| Formula | Space group | Method | Spin magnetisation [T] |
|---|---|---|---|
| Al5 Hf1 Mn2 | I4/mmm | r²SCAN + spin-orbit coupling | 0.54 |
| Cs3 F6 Ti1 | Immm | r²SCAN + spin-orbit coupling | 0.05 |